Compound, Symmetry, Case, Theory, M_tot per cell [μ_B], Highest spin magnetic moment among all atomic sites [μ_B]
orthorhombic SrGa₂B₂O₇, Cmcm, "nitrogen on the oxygen site (site 4 of 4), 7.14% N substitution", mTASK, 1, 0.615
GdVO4, I41/amd, "Ti substituting for Gd, 1 in 6", mTASK, 36, 6.772